DFT results

| Crystal | Space group | System | Method | Maximum local spin moment [μ_B] |
|---|---|---|---|---|
| Al5GaN6 | P31m | Cd substituting for Al (site 2 of 2), 20% Cd | r²SCAN+rVV10 | 0.184 |